crystal & case & method & remark & result \\
\hline
neon–cobalt neutral-atom pair in isolation & lowest electronic state found, spin-unrestricted & scalar-relativistic r2SCAN & - & net number of unpaired spins (1.8 Å apart) 3; net number of unpaired spins (2 Å apart) 3; net number of unpaired spins (2.2 Å apart) 3; net number of unpaired spins (2.4 Å apart) 3; net number of unpaired spins (2.6 Å apart) 3 \\
layered hexagonal (held flat) ZnO with Mg on 50% of the cation sites & clamped to the wurtzite phase's (0001) plane at 0% biaxial strain, one quasi-random Zn24Mg24O48 cell & r2SCAN+rVV10 & the same calculation in HSE06 missed its lab check & calculated band gap (counting any defect levels) 2.79 eV \\